{"formula": "hexagonal Mo1 S3 Te1 V1", "sg": "P-6m2", "case": "v_S⁰ (site 3 of 3), supercell of 36 atoms", "xc": "rVV10", "electronic density of states near the Fermi level (within about 0.4 eV) [states/eV per atom]": 0.417, "spin polarisation of the electronic states near the Fermi level [%]": -13.44, "net spin magnetization integrated over the cell [Bohr magnetons]": 3.111, "max. atomic spin moment ms [Bohr magnetons]": 0.706}